Calculated properties

When adsorbed CH₂CH₂OH on Cu(111) is calculated with rev-vdW-DF2, the closest C(ads)–Cu(surf) contact is 2.02 Å, the closest O(ads)–Cu(surf) contact is 2.14 Å, the maximum C-H bond length within the adsorbate is 1.11 Å, the r(C–C) within the adsorbate is 1.50 Å, the adsorbate C–O bond length is 1.46 Å and the adsorbate O–H bond length is 0.98 Å.